When ordered W<sub>0.5</sub>Mo<sub>0.5</sub>Pt [P4/mmm] is calculated with HSE12s, the calculated electronic band gap is 0.00 eV.

We ran TASK on Ca<sub>2</sub>TiGeO<sub>6</sub> [I4/m] and found that its optical absorption threshold at 10 per micron is 4.405 eV, its reflectance at 589 nm is 12.49 %, its index of refraction n for 589 nm light is 2.093, its extinction coefficient κ (λ = 589 nm) is 0.000, its index of refraction n for 193 nm light is 2.073 and its extinction coefficient κ (λ = 193 nm) is 0.493.

When ordered Ag<sub>5</sub>Te<sub>2</sub>Se<sub>0.5</sub>S<sub>0.5</sub> [C2] (under 4.5 GPa pressure) is calculated with DFT (PBEsol), the electronic density of states near the Fermi level (within about 0.4 eV) is 0.355 states/eV per atom.

When NiPtPdCu [F-43m] is calculated with AM05, the electronic density of states near the Fermi level (within about 0.2 eV) is 1.253 states/eV per atom, the average Fermi velocity is 2.055 10⁵ m/s, the spin polarization around the Fermi energy is -54.01 % and the highest spin magnetic moment among all atomic sites is 0.792 μ_B.